First-principles data

Crystal, Theory, Remark, Result
the reaction CO* → C* + O* on Ru(10-11), harmonic transition-state theory on optB88-vdW//rev-vdW-DF2, the same calculation in rev-vdW-DF2 missed its lab check on barriers, "base-10 logarithm of the forward reaction rate constant in s⁻¹ at 200 °C -4.1; base-10 logarithm of the forward reaction rate constant in s⁻¹ at 300 °C -1.3; base-10 logarithm of the forward reaction rate constant in s⁻¹ at 400 °C 0.8; log10(k_rev/s⁻¹) at 300 °C, per site at unit coverages -6.6; log10 of the reaction probability per incident gas molecule at 300 °C -0.1"
dissociation of adsorbed MoH(CO)2 into adsorbed Mo(CO)2 and H on Mo(110), harmonic transition-state theory on r2SCAN+rVV10//rev-vdW-DF2, the same calculation in rev-vdW-DF2 missed its lab check on barriers, "base-10 logarithm of the forward reaction rate constant in s⁻¹ at 200 °C 10.9; base-10 logarithm of the forward reaction rate constant in s⁻¹ at 300 °C 11.3; base-10 logarithm of the forward reaction rate constant in s⁻¹ at 400 °C 11.6; log10(k_rev/s⁻¹) at 300 °C, per site at unit coverages 11.8"